Calculated properties

When randomly placed Ru atoms on Al sites in RuAl [Pm-3m] (6.1 per 100 lattice sites, or 12% of the Al sites) is calculated with PBEsol, the typical spacing from one aluminum atom to the closest other aluminum atom is 2.94 angstrom, the typical separation of Al from its nearest Ru neighbour is 2.56 angstrom and the typical spacing from one ruthenium atom to the closest other ruthenium atom is 2.61 angstrom.

We ran PBEsol on a random distribution of Ir on the Al sublattice of intermetallic IrAl [Pm3̄m] (Al-site fraction 24%, overall site fraction 11.8/100) (remark: a cell changed shape, which a film might not allow) and found that its typical spacing from one aluminum atom to the closest other aluminum atom is 2.82 angstrom, its typical separation of Al from its nearest Ir neighbour is 2.54 angstrom and its typical spacing from one iridium atom to the closest other iridium atom is 2.67 angstrom.